1. adsorbate-free CoSi2(111) cut to expose an intact Si-Co-Si sandwich layer, Cl atom (bonded to Si and Co of the surface; one of 2 alike) of reacted SnCl4 (split into Cl2Sn (on Co and Si) and 2 × Cl (on Co and Si)), adsorbate coverage of 0.91 per nm²: r2SCAN ΔSCF on r2SCAN+rVV10 geometries (remark: not checked against measurements; other products may be lower) Cl 2p3/2 BE shift (after adding the work function of the surface without adsorbates, reference: Cl attached to Sn in SnCl4 vapor) -2.13 eV, Cl 2p3/2 BE shift, initial-state part (adsorbate-free surface WF added, reference: Cl bonded to Sn in gas-phase SnCl4) 0.65 eV, Cl 2p3/2 BE shift due to final-state effects, referenced to Cl bound to Sn in SnCl4 vapor (WF of the adsorbate-free surface added to the BE) -2.78 eV
2. hydroxylated hexagonal La2O3(0001), with 10.0 OH per nm², Cl atom (bonded to Hf; accepting an H bond from O) of intact adsorbed HfCl4, coverage 0.83 per nm²: HSE06 ΔSCF on r2SCAN+rVV10 geometries (remark: not checked against measurements; one of several forms of this termination; the surface is metastable, as it has a lower form; a bond of the surface opens; a little less sure, as it converged slowly) Cl 2p3/2 binding energy minus that of Cl bonded to Hf in gaseous HfCl4 -3.82 eV
3. hydroxylated α-Al2O3(0001), with 15.3 bridging OH per nm², Cl atom (bonded to Ta; accepting 2 H bonds from O; one of 5 alike) of intact adsorbed TaCl5, coverage 0.73 per nm²: HSE06 ΔSCF on r2SCAN+rVV10 geometries (remark: not checked against measurements; a bond of the surface opens) core-level Cl 2p3/2 binding-energy shift relative to Cl bonded to Ta in gaseous TaCl5, a mean over 5 such atoms -2.75 eV
4. pristine MgO(100), Cl atom (bonded to Si, and to Mg of the surface; Cl-Si 2.11 Å, Cl-surface Mg 2.75 Å) of intact adsorbed SiHCl3, adsorbate coverage of 0.71 per nm²: r2SCAN ΔSCF on r2SCAN+rVV10 geometries (remark: not checked against measurements; a bond of the surface opens) Cl 2p3/2 binding energy minus that of Cl bonded to Si in gaseous SiHCl3 -2.40 eV, initial-state contribution to the chlorine 2p3/2 chemical shift from chlorine bonded to silicon in SiHCl3 vapour -1.24 eV, final-state contribution to the Cl 2p3/2 core-level shift relative to Cl bonded to Si in gas-phase SiHCl3 -1.16 eV
5. bare Si0.5Ge0.5(100) in the p(2×2) buckled-dimer reconstruction, Cl atom (bonded to Si of the surface) of reacted Si2Cl6 (split into Cl5Si2 (on Ge) and Cl (on Si)), adsorbate coverage of 0.82 per nm²: PBEsol ΔSCF on r2SCAN+rVV10 geometries (remark: not checked against measurements; one random arrangement of the alloy; other products may be lower) Cl 2p3/2 binding energy minus that of Cl bonded to Si in gaseous Si2Cl6 -2.58 eV
6. β-Si3N4 (0001) facet functionalized with NH2 at 6.0/nm² and NH at 6.0/nm², Cl atom (in Cl5H5HfN3Si2; bonded to Si; Cl-Si 2.04 Å; one of 4 alike) of the adsorbed product of the step Hf-N-H* + Si2Cl6 → Hf-N-Si(SiCl3)Cl2* + HCl (earlier: HfCl4 binds at N-H and loses Cl as HCl, then NH3 replaces the grafted group's Cl with NH2, releasing HCl (three times); SiCl3 = trichlorosilyl), adsorbate coverage of 0.67 per nm²: HSE06 ΔSCF on r2SCAN+rVV10 geometries (remark: not checked against measurements; the product may have lower forms) Cl 2p3/2 binding energy minus that of Cl bonded to Si in gaseous Si2Cl6 -3.11 eV
7. adsorbate-free In2O3(111) in the bixbyite structure, Cl atom (bonded to 2 In of the surface) of reacted BCl3 (split into BCl2 (on O) and Cl (on In)), adsorbate coverage of 0.56 per nm²: r2SCAN ΔSCF on r2SCAN+rVV10 geometries (remark: not checked against measurements; other products may be lower) Cl 2p3/2 binding energy minus that of Cl bonded to B in gaseous BCl3 -3.36 eV, initial-state contribution to the chlorine 2p3/2 chemical shift from chlorine bonded to boron in BCl3 vapour -1.28 eV, final-state contribution to the Cl 2p3/2 core-level shift relative to Cl bonded to B in gas-phase BCl3 -2.08 eV
8. zinc-blende ZnS(110) with one H2S per top-layer Zn, one third dissociated to SH + H, Cl atom (bonded to Mo; one of 2 alike) of intact adsorbed MoO2Cl2, adsorbate coverage of 0.82 per nm²: HSE06 ΔSCF on r2SCAN+rVV10 geometries (remark: not checked against measurements; the surface is metastable, as it has a lower form) Cl 2p3/2 binding energy minus that of Cl bonded to Mo in gaseous MoO2Cl2 -3.04 eV
9. bare Pd(111) slab, Cl atom (in Cl3Si; bonded to Si; one of 2 alike) of reacted SiCl4 (split into Cl3Si (on Pd) and Cl (on Pd)), adsorbate coverage of 0.95 per nm²: r2SCAN ΔSCF on r2SCAN+rVV10 geometries (remark: not checked against measurements; other products may be lower) Cl 2p3/2 BE shift (after adding the work function of the surface without adsorbates, reference: Cl attached to Si in SiCl4 vapor) -3.15 eV, Cl 2p3/2 BE shift, initial-state part (adsorbate-free surface WF added, reference: Cl bonded to Si in gas-phase SiCl4) -0.45 eV, Cl 2p3/2 BE shift due to final-state effects, referenced to Cl bound to Si in SiCl4 vapor (WF of the adsorbate-free surface added to the BE) -2.70 eV
10. bare Ru(0001) slab, Cl atom (in Cl3Si; bonded to Si, and to Ru of the surface; one of 2 alike) of the adsorbed product of the step SiCl4 → SiCl3* + Cl*, adsorbate coverage of 0.99 per nm²: PBEsol ΔSCF on r2SCAN+rVV10 geometries (remark: not checked against measurements; the product may have lower forms) Cl 2p3/2 BE shift (after adding the work function of the surface without adsorbates, reference: Cl attached to Si in SiCl4 vapor) -2.35 eV
11. α-cristobalite SiO2(101) surface with 4.9 single silanol groups per nm², Cl atom (bonded to W; one of 3 alike) of intact adsorbed WCl5, adsorbate coverage of 0.61 per nm²: r2SCAN ΔSCF on r2SCAN+rVV10 geometries (remark: not checked against measurements; less sure, as electrons probably drifted into a level that the hole pulls down) Cl 2p3/2 binding energy minus that of Cl bonded to H in gaseous HCl -2.75 eV, final-state contribution to the Cl 2p3/2 core-level shift relative to Cl bonded to H in gas-phase HCl -2.79 eV
12. clean m-HfO2(-111), Cl atom (in Cl3Zr; bonded to Zr, and to Hf of the surface; one of 2 alike) of the adsorbed product of the step ZrCl4 → ZrCl3* + Cl*, adsorbate coverage of 0.76 per nm²: r2SCAN ΔSCF on r2SCAN+rVV10 geometries (remark: not checked against measurements; the product may have lower forms) Cl 2p3/2 binding energy minus that of Cl bonded to Zr in gaseous ZrCl4 -1.54 eV, initial-state contribution to the chlorine 2p3/2 chemical shift from chlorine bonded to zirconium in ZrCl4 vapour -0.28 eV, final-state contribution to the Cl 2p3/2 core-level shift relative to Cl bonded to Zr in gas-phase ZrCl4 -1.26 eV
13. bare Ta(110) slab, Cl atom (in BCl2; bonded to B, and to 3 Ta of the surface) of the adsorbed product of the step BCl3 → BCl2* + Cl*, adsorbate coverage of 0.81 per nm²: RPBE ΔSCF on r2SCAN+rVV10 geometries (remark: not checked against measurements; the product may have lower forms) Cl 2p3/2 BE shift (after adding the work function of the surface without adsorbates, reference: Cl attached to B in BCl3 vapor) -1.93 eV
14. pristine RuAl(110), Cl atom (in Cl3Nb; bonded to Nb, and to Ru of the surface) of reacted NbCl5 (split into Cl3Nb (on Al and Ru) and 2 × Cl (on Al and Ru)), adsorbate coverage of 1.00 per nm²: PBEsol ΔSCF on r2SCAN+rVV10 geometries (remark: not checked against measurements; other products may be lower) ΔEB(Cl 2p3/2) + Φ(adsorbate-free surface), relative to the average over 5 Cl bonded to Nb in gaseous NbCl5 -2.19 eV
15. bare Si(100), with buckled dimers (p(2×2)), Cl atom (bonded to Si of the surface) of reacted MoO2Cl2 (split into ClMoO2 (on Si) and Cl (on Si)), coverage 0.85 per nm²: r2SCAN ΔSCF on r2SCAN+rVV10 geometries (remark: not checked against measurements; other products may be lower) Cl 2p3/2 binding energy minus that of Cl bonded to Mo in gaseous MoO2Cl2 -2.43 eV, initial-state contribution to the chlorine 2p3/2 chemical shift from chlorine bonded to molybdenum in MoO2Cl2 vapour -0.70 eV, final-state contribution to the Cl 2p3/2 core-level shift relative to Cl bonded to Mo in gas-phase MoO2Cl2 -1.73 eV
16. bare Ir(111), Cl atom (bonded to Ge, and to Ir of the surface; one of 3 alike) of intact adsorbed GeCl4, coverage 0.98 per nm²: RPBE ΔSCF on r2SCAN+rVV10 geometries (remark: not checked against measurements; partly dissociated, with a bond stretched by over 18%; at best metastable, as a reacted form is lower) Cl 2p3/2 BE shift (after adding the work function of the surface without adsorbates, reference: Cl attached to Ge in GeCl4 vapor) -3.15 eV
17. bare Cu(100) slab, Cl atom (bonded to Si, and to Cu of the surface) of intact adsorbed SiMe3Cl, adsorbate coverage of 0.99 per nm²: RPBE ΔSCF on r2SCAN+rVV10 geometries (remark: not checked against measurements) core-level Cl 2p3/2 binding-energy shift (relative to Cl bonded to Si in gaseous SiMe3Cl, after adding the adsorbate-free surface's work function) -0.97 eV
18. clean anatase TiO2(101), Cl atom (bonded to Ti of the surface) of reacted SiCl4 (split into Cl3Si (on O and Ti) and Cl (on Ti)), adsorbate coverage of 0.86 per nm²: HSE06 ΔSCF on r2SCAN+rVV10 geometries (remark: not checked against measurements; other products may be lower) Cl 2p3/2 binding energy minus that of Cl bonded to Si in gaseous SiCl4 -3.50 eV
19. bare Co(0001) slab, Cl atom (bonded to 3 Co of the surface; one of 2 alike) of reacted SOCl2 (split into S (on Co), O (on Co) and 2 × Cl (on Co)), adsorbate coverage of 1.19 per nm²: PBEsol ΔSCF on r2SCAN+rVV10 geometries (remark: not checked against measurements; other products may be lower) Cl 2p3/2 BE shift (after adding the work function of the surface without adsorbates, reference: Cl attached to S in SOCl2 vapor) -2.68 eV
20. bare Rh(111) slab, Cl atom (bonded to 3 Rh of the surface; one of 2 alike) of the adsorbed product of the step TiCl3* → TiCl2* + Cl* (earlier: TiCl4 dissociates at its bond to Cl), adsorbate coverage of 1.01 per nm²: PBEsol ΔSCF on r2SCAN+rVV10 geometries (remark: not checked against measurements; the product may have lower forms) Cl 2p3/2 BE shift (after adding the work function of the surface without adsorbates, reference: Cl attached to Ti in TiCl4 vapor) -2.05 eV
21. adsorbate-free Ge(100) with buckled Ge-Ge dimers in a p(2×2) arrangement, Cl atom (in Cl3Zr; bonded to Zr, and to Ge of the surface) of the adsorbed product of the step ZrCl4 → ZrCl3* + Cl*, adsorbate coverage of 0.78 per nm²: HSE06 ΔSCF on r2SCAN+rVV10 geometries (remark: not checked against measurements; the product may have lower forms) Cl 2p3/2 binding energy minus that of Cl bonded to Zr in gaseous ZrCl4 -2.64 eV
22. bare Pt(111), Cl atom (bonded to 3 Pt of the surface) of the adsorbed product of the step TiCl4 → TiCl3* + Cl*, coverage 0.94 per nm²: RPBE ΔSCF on r2SCAN+rVV10 geometries (remark: not checked against measurements; the program warned about the relaxation's electronic state; the product may have lower forms) Cl 2p3/2 BE shift (after adding the work function of the surface without adsorbates, reference: Cl attached to Ti in TiCl4 vapor) -1.88 eV
23. hydroxylated β-Ga2O3(010), with 5.8 terminal OH and 5.8 bridging OH per nm², Cl atom (in Cl5Si2; bonded to Si; accepting an H bond from O) of the adsorbed product of the step O-H* + Si2Cl6 → O-Si(SiCl3)Cl2* + HCl (SiCl3 = trichlorosilyl), coverage 0.73 per nm²: PBEsol ΔSCF on r2SCAN+rVV10 geometries (remark: not checked against measurements; the product may have lower forms) Cl 2p3/2 binding energy minus that of Cl bonded to Si in gaseous Si2Cl6 -3.07 eV
24. (0001) surface of AlN with three fluorine atoms for every four outermost aluminum atoms, Cl atom (bonded to Ti; one of 2 alike) of intact adsorbed TiCl4, adsorbate coverage of 1.00 per nm²: r2SCAN ΔSCF on r2SCAN+rVV10 geometries (remark: not checked against measurements; the slab has an unscreened polarization field; a bond of the surface opens) Cl 2p3/2 binding energy minus that of Cl bonded to Ti in gaseous TiCl4 -0.99 eV, initial-state contribution to the chlorine 2p3/2 chemical shift from chlorine bonded to titanium in TiCl4 vapour 0.23 eV, final-state contribution to the Cl 2p3/2 core-level shift relative to Cl bonded to Ti in gas-phase TiCl4 -1.22 eV